Simulation summary

Q: What does SevenNet-l3i5 (machine-learned potential) give for a neutral native oxygen interstitial in M'-YTaO4 [No. 13] (24 atoms per supercell, pure elements as reference)?
A: The formation energy is 1.9 eV.

Q: What does PBEsol give for Ba2N [R-3m]?
A: The density of states within about 0.2 eV of the Fermi level is 0.662 states/eV per atom and the mean Fermi velocity is 2.780 10⁵ m/s.

Task: estimate the PBE result for a neutral Mn-on-Li antisite in Li2MgMn3O8 [R-3m] (28-atom cell).
Answer: net spin moment of the cell 22 μB

Q: What does LDA give for a neutral nitrogen vacancy (site 3 of 6) in GaAlN2 [No. 8] (24-atom simulation cell) (remark: doubtful)?
A: The net spin moment of the cell is 0.179 μB and the largest spin moment on one atom is 0.022 μB.

Q: What does HSEsol give for a sheet of Sb4SeS5?
A: The calculated band gap is 1.8 eV.

Task: estimate the PBE result for substitutional magnesium on the indium site (site 2 of 3) in In3Ga2P5 [No. 8] (sublattice concentration 1/9).
Answer: lattice constant a 7.057 Å, lattice constant b 4.077 Å, lattice constant c 16.88 Å, mean distance from the doped site to its 4 nearest neighbours 2.507 Å and change in volume per atom -0.670 %

Task: estimate the LDA result for substitutional nitrogen on the oxygen site in rosiaite-type CaSb2O6 (4.17% N doping) (remark: doubtful).
Answer: calculated widest gap near the Fermi level 1.492 eV
Experimentally, undoped CaSb2O6 (layered structure, P-31m) has a band gap of 3.6 eV.

Task: estimate the PBE+D3(BJ) result for a sheet of BiSbS2I2 [No. 26] (1L).
Answer: cleavage energy 0.6 J/m2

Task: estimate the MACE-MPA-0 (machine-learned potential) result for CoNiGeSi [No. 11].
Answer: shear modulus (Hill average) 71.75 GPa and Young's modulus (Hill average) 186.4 GPa

Q: What does PBE give for the CoCu(11-20) surface [No. 187] (film thickness 3.7 Å)?
A: The surface energy is 1.9 J/m2.

Q: What does PBEsol give for a (100) film of AlCu (~11 Å thick, outermost Al replaced by In)?
A: The mean distance to the nearest neighbour is 2.541 Å, the height between the outermost atoms is 11.39 Å and the distance from a replaced site to the nearest atom of the rest of the film is 2.680 Å.

Task: estimate the PBE+D3 result for LaTe3 [No. 63].
Answer: density of states within about 0.2 eV of the Fermi level 0.265 states/eV per atom